Calculated properties

With r²SCAN+SOC, we obtain for a copper atom occupying a palladium lattice site in TiPdZn2 intermetallic in F-43m (substituted fraction x = 1/8) a density of states within about 0.4 eV of the Fermi level of 0.410 states/eV per atom. With GGA-PBEsol, we obtain for Zr5Ti5Ge6 in Amm2 a density of states within about 0.4 eV of the Fermi level of 0.635 states/eV per atom.